First-principles data

MgGa2GeN4 (space group Amm2, no. 38); mTASK; E_onset (α = 10 μm⁻¹): 4.280 eV; R at 589 nm: 14.67 %; refractive index at 589 nm: 2.238; extinction coefficient k at 589 nm: 0.082; refractive index at 193 nm: 2.491; extinction coefficient k at 193 nm: 0.430
K2Li2TiSe4 (space group C222, no. 21); r²SCAN; E_onset (α = 10 μm⁻¹): 2.748 eV; R at 589 nm: 18.30 %; refractive index at 589 nm: 2.495; extinction coefficient k at 589 nm: 0.013; refractive index at 193 nm: 2.119; extinction coefficient k at 193 nm: 0.842
Sc2SiGeO7 (space group Imma, no. 74); GGA-PBEsol; E_onset (α = 10 μm⁻¹): 4.651 eV; R at 589 nm: 14.63 %; refractive index at 589 nm: 2.239; extinction coefficient k at 589 nm: 0.000; refractive index at 193 nm: 2.408; extinction coefficient k at 193 nm: 1.218
BaSiS3 (space group C2/m); HSE; E_onset (α = 10 μm⁻¹): 4.630 eV; R at 589 nm: 14.19 %; refractive index at 589 nm: 2.209; extinction coefficient k at 589 nm: 0.000; refractive index at 193 nm: 2.663; extinction coefficient k at 193 nm: 1.044
zinc-blende ScN (space group F-43m, no. 216); HLE17; E_onset (α = 10 μm⁻¹): 3.150 eV; R at 589 nm: 21.43 %; refractive index at 589 nm: 2.724; extinction coefficient k at 589 nm: 0.000; refractive index at 193 nm: 1.531; extinction coefficient k at 193 nm: 1.795; vs experimental value: ScN (Fm-3m): refractive index = 2.46
TlKS (space group Pnma); HSE; E_onset (α = 10 μm⁻¹): 3.064 eV; R at 589 nm: 20.29 %; refractive index at 589 nm: 2.639; extinction coefficient k at 589 nm: 0.010; refractive index at 193 nm: 1.019; extinction coefficient k at 193 nm: 1.681
Ga2AlAsSb2 (space group P1, no. 1); HSE; E_onset (α = 10 μm⁻¹): 2.078 eV; R at 589 nm: 37.27 %; refractive index at 589 nm: 4.069; extinction coefficient k at 589 nm: 0.501; refractive index at 193 nm: 1.122; extinction coefficient k at 193 nm: 2.648
Lu2NbVO8 (space group I-4m2); HSE; E_onset (α = 10 μm⁻¹): 5.544 eV; R at 589 nm: 10.92 %; refractive index at 589 nm: 1.987; extinction coefficient k at 589 nm: 0.000; refractive index at 193 nm: 2.352; extinction coefficient k at 193 nm: 0.398
ordered Sn2HgSeS0.5Te1.5 (space group Pm, no. 6); HSE; E_onset (α = 10 μm⁻¹): 1.506 eV; R at 589 nm: 49.63 %; refractive index at 589 nm: 4.392; extinction coefficient k at 589 nm: 2.409; refractive index at 193 nm: 1.272; extinction coefficient k at 193 nm: 1.697
ordered MgS0.75Te0.25 (space group P-4m2, no. 115); r²SCAN; E_onset (α = 10 μm⁻¹): 4.491 eV; R at 589 nm: 14.06 %; refractive index at 589 nm: 2.200; extinction coefficient k at 589 nm: 0.000; refractive index at 193 nm: 2.513; extinction coefficient k at 193 nm: 1.720
Sn4Hg2SeS2Te3 (space group Pm); GGA-PBEsol; E_onset (α = 10 μm⁻¹): 0.954 eV; R at 589 nm: 51.27 %; refractive index at 589 nm: 4.136; extinction coefficient k at 589 nm: 2.752; refractive index at 193 nm: 1.221; extinction coefficient k at 193 nm: 1.944
ordered Ag2Si0.5Ge0.5S3 (space group Cm, no. 8); DD-r2SCANH; E_onset (α = 10 μm⁻¹): 2.926 eV; R at 589 nm: 20.54 %; refractive index at 589 nm: 2.658; extinction coefficient k at 589 nm: 0.000; refractive index at 193 nm: 2.526; extinction coefficient k at 193 nm: 1.479
Sc4Ta3NbO16 (space group C2); GGA-PBEsol; E_onset (α = 10 μm⁻¹): 3.965 eV; R at 589 nm: 18.02 %; refractive index at 589 nm: 2.476; extinction coefficient k at 589 nm: 0.000; refractive index at 193 nm: 1.954; extinction coefficient k at 193 nm: 1.681
Ca3V2O8 (space group R-3m, no. 166); revTPSS; E_onset (α = 10 μm⁻¹): 4.031 eV; R at 589 nm: 14.46 %; refractive index at 589 nm: 2.227; extinction coefficient k at 589 nm: 0.000; refractive index at 193 nm: 2.111; extinction coefficient k at 193 nm: 0.900; vs experimental value: Ca3V2O8 (R3c): refractive index = 1.89 (single crystal)
ordered ZnS0.75Te0.25 (space group Cm, no. 8); B1WC; E_onset (α = 10 μm⁻¹): 3.795 eV; R at 589 nm: 20.36 %; refractive index at 589 nm: 2.644; extinction coefficient k at 589 nm: 0.034; refractive index at 193 nm: 3.206; extinction coefficient k at 193 nm: 2.170
Rh2P2SeS (space group P21); r²SCAN; E_onset (α = 10 μm⁻¹): 1.941 eV; R at 589 nm: 51.71 %; refractive index at 589 nm: 5.819; extinction coefficient k at 589 nm: 1.305; refractive index at 193 nm: 1.631; extinction coefficient k at 193 nm: 2.254
Ca9Te2SeC9 (space group P-62m, no. 189); HSE; E_onset (α = 10 μm⁻¹): 2.761 eV; R at 589 nm: 20.31 %; refractive index at 589 nm: 2.641; extinction coefficient k at 589 nm: 0.000; refractive index at 193 nm: 2.315; extinction coefficient k at 193 nm: 1.307
CdHfTiO5 (space group Cmc21, no. 36); r²SCAN; E_onset (α = 10 μm⁻¹): 3.753 eV; R at 589 nm: 14.19 %; refractive index at 589 nm: 2.209; extinction coefficient k at 589 nm: 0.000; refractive index at 193 nm: 2.445; extinction coefficient k at 193 nm: 1.010
Sb4SiS8 (space group F-43m, no. 216); TPSSh; E_onset (α = 10 μm⁻¹): 2.432 eV; R at 589 nm: 32.83 %; refractive index at 589 nm: 3.683; extinction coefficient k at 589 nm: 0.043; refractive index at 193 nm: 1.623; extinction coefficient k at 193 nm: 2.022
CdAl4Sb4Se (space group Cm); TM; E_onset (α = 10 μm⁻¹): 2.341 eV; R at 589 nm: 36.52 %; refractive index at 589 nm: 4.045; extinction coefficient k at 589 nm: 0.182; refractive index at 193 nm: 0.913; extinction coefficient k at 193 nm: 2.133
CsSr2BiO5 (space group Immm, no. 71); evGW0@r2SCAN; E_onset (α = 10 μm⁻¹): 4.271 eV; R at 589 nm: 10.18 %; refractive index at 589 nm: 1.937; extinction coefficient k at 589 nm: 0.000; refractive index at 193 nm: 2.135; extinction coefficient k at 193 nm: 0.170
PbNb2V2O11 (space group R-3m, no. 166); GGA-PBEsol; E_onset (α = 10 μm⁻¹): 2.909 eV; R at 589 nm: 21.01 %; refractive index at 589 nm: 2.693; extinction coefficient k at 589 nm: 0.001; refractive index at 193 nm: 1.942; extinction coefficient k at 193 nm: 1.295
Ga3NP2 (space group I-4m2, no. 119); SCAN+rVV10; E_onset (α = 10 μm⁻¹): 2.224 eV; R at 589 nm: 30.38 %; refractive index at 589 nm: 3.412; extinction coefficient k at 589 nm: 0.373; refractive index at 193 nm: 2.050; extinction coefficient k at 193 nm: 2.992
SrGe2O5 (space group P-1, no. 2); DSH; E_onset (α = 10 μm⁻¹): 6.633 eV; R at 589 nm: 8.431 %; refractive index at 589 nm: 1.818; extinction coefficient k at 589 nm: 0.000; refractive index at 193 nm: 2.153; extinction coefficient k at 193 nm: 0.101